DFT results

monoclinic Ru₃NiSb₈ (space group P2/m) by r²SCAN -> formation energy -0.24 eV/atom